First-principles data

| crystal | symmetry | case | functional | remark | result |
|---|---|---|---|---|---|
| MnRhO₃ | P6₃/mmc, No. 194 | - | r2SCAN+U | the magnetic order is undecided | maximum on-site magnetic moment 3.20 μB; saturation magnetic polarisation Js 0.29 T |
| Mg₂Ga₂S₅ | P-3m1, No. 164 | - | r2SCAN+rVV10 | - | G-modulus 27 GPa; modulus of elasticity 68 GPa |
| La₂AlCr₂N₅ | P-1, No. 2 | - | DFT (r2SCAN) | - | calculated Eg 0.3 eV |
| LaSnSbO₆ | P312, No. 149 | - | r2SCAN+rVV10 | - | E_f -2.4 eV atom⁻¹ |
| NaCu₂VO₄ | I-42m, No. 121 | - | r2SCAN+U+rVV10 | - | E_f -1.7 eV atom⁻¹ |
| SrMgPF | R-3m, No. 166 | - | DFT (r2SCAN) | - | calculated density 3.24 g/cm3; energy relative to competing phases 18 meV atom⁻¹; cohesive energy 4.24 eV atom⁻¹ |
| Ga₂TaO₃ | P-1, No. 2 | - | DFT (r2SCAN) | - | E_f -2.0 eV atom⁻¹ |
| Co₂GaGe | Fm-3m, No. 225 | - | DFT (r2SCAN) | - | compression modulus 182 GPa |
| BaSrTiF₆ | P2/c, No. 13 | - | r2SCAN+U | - | calculated density 4.25 g/cm3; energy relative to competing phases 70 meV atom⁻¹ |
| ordered IrSn₀.₅Ge₀.₅ | Pmmn, No. 59 | - | DFT (r2SCAN) | - | compression modulus 186 GPa |
| CaV₆Re₄O₂₄ | R-3, No. 148 | - | hybrid DFT (HSE06) | - | calculated Eg 1.9 eV |
| Cs2Ag2HgAs2 | C2/m | no spin | r2SCAN+rVV10 | - | calculated density 5.11 g/cm3; cohesive energy 2.44 eV atom⁻¹ |
| Ni5SbSe2 | I4/mmm | (001) surface, no spin | DFT (r2SCAN) | - | electron work function 4.8 eV |
| VO2F | P21/c | - | DFT (r2SCAN) | - | E_f -2.6 eV atom⁻¹ |
| SrTiAsF | P4/nmm, No. 129 | - | r2SCAN+U | the magnetic order is undecided | total magnetic moment per atom 0.5 μ_B/atom |
| Ba₃La₂Sb₄ | P2₁/c, No. 14 | - | DFT (r2SCAN) | - | calculated Eg 0.5 eV |
| FeHfZrS₅ | P2/c, No. 13 | - | r2SCAN+rVV10 | - | mean atomic volume 22 Å^3/atom |
| Fe3PdSb4 | P63/mmc | - | DFT (PBEsol) | - | compression modulus 126 GPa |
| Ca₂Y₃Bi₃ | P6₃/mcm, No. 193 | - | r2SCAN+rVV10 | - | E_f -0.9 eV atom⁻¹ |
| Cu₃GaO₃ | P-1, No. 2 | - | DFT (r2SCAN) | - | calculated Eg 0.3 eV |
| NaLaTc2O6 | Pmc21 | - | hybrid DFT (HSE06) | - | calculated Eg (direct) 2.66 eV; calculated density 6.31 g/cm3; energy relative to competing phases -24 meV atom⁻¹ |
| AlSi | P2/c, No. 13 | - | DFT (r2SCAN) | - | mean atomic volume 18 Å^3/atom |
| perovskite CaNbO₃ | - | (112) slab | DFT (PBEsol) | - | electron work function 2.9 eV |
| LiPtSb | P6₃/mmc, No. 194 | - | DFT-LDA | - | compression modulus 113 GPa |
| Be3ScN3 | P63/mmc | - | diffusion Monte Carlo on cohesion (with LDA's fixed nodes) | - | atomisation energy per atom calculated with diffusion QMC 5.47 eV atom⁻¹ |
| B₃PS₂ | R3m, No. 160 | - | r2SCAN+rVV10 | - | compression modulus 72 GPa |
| ZrFeBi | F-43m, No. 216 | - | DFT (r2SCAN) | - | mean atomic volume 21 Å^3/atom |
| Ta3N3SeS2 | C2/m | - | B3LYP | - | calculated Eg 1.7 eV |
| LiNiOF | Pmmn, No. 59 | - | r2SCAN+U | - | G-modulus 63 GPa; modulus of elasticity 159 GPa |
| Mg₂AuF₆ | P4₂/mnm, No. 136 | - | DFT (r2SCAN) | - | mean atomic volume 12 Å^3/atom |
| Cu2SnTaTe5 | C2/c | - | r2SCAN+rVV10 | - | calculated density 6.81 g/cm3; energy relative to competing phases 67 meV atom⁻¹; cohesive energy 3.85 eV atom⁻¹; density of states at the Fermi level 0.21 per eV per atom |
| VCoP₂ | P-3m1, No. 164 | - | DFT (r2SCAN) | - | calculated density 5.50 g/cm3; energy relative to competing phases 58 meV atom⁻¹; cohesive energy 4.73 eV atom⁻¹; density of states at the Fermi level 0.52 per eV per atom |